At the r²SCAN level, KAg3Cd(CN)6 (P312) shows a Cd-site V_zz of -1.51 ×10²¹ V/m², a quadrupole asymmetry parameter for cadmium of 0.00, a C-site V_zz of -6.22 ×10²¹ V/m², a quadrupole asymmetry parameter for carbon of 0.05, a N-site V_zz of -6.78 ×10²¹ V/m² and a quadrupole asymmetry parameter for nitrogen of 0.03. At the r²SCAN level, NbMoSi (niobium molybdenum silicide) (P-62m) shows a Nb-site V_zz of 6.75 ×10²¹ V/m², a quadrupole asymmetry parameter for niobium of 0.30, an absolute value of eQV_zz/h at the niobium nucleus of 52.2 MHz, a highest-frequency Nb NQR line of 8.64 MHz, a Mo-site V_zz of 4.31 ×10²¹ V/m² and a quadrupole asymmetry parameter for molybdenum of 0.98. At the r²SCAN level, K2LiRuF6 (I4/mmm) shows a K-site V_zz of 0.42 ×10²¹ V/m², a quadrupole asymmetry parameter for potassium of 0.00, an absolute value of eQV_zz/h at the potassium nucleus of 0.609 MHz, a highest-frequency K NQR line of 0.304 MHz, a Li-site V_zz of -0.036 ×10²¹ V/m² and a quadrupole asymmetry parameter for lithium of 0.00. At the r²SCAN level, SrAg2Sn2 (I4/mmm) shows a Sn-site V_zz of 7.07 ×10²¹ V/m² and a quadrupole asymmetry parameter for tin of 0.00.